Compound; Space group; Functional; Remark; Directionally averaged hole effective mass (harmonic mean) [m_e]
Sr2AlNbO6; C2/m; DFT (PBEsol); doubtful; 1.258